DFT results

When WGeSi [I4mm] (+0.75% biaxial strain in the (001) plane) is calculated with SevenNet-l3i5 (machine-learned potential), the frequency of the lowest Γ-point optical mode (negative values denote imaginary frequencies) is 151.2 1/cm.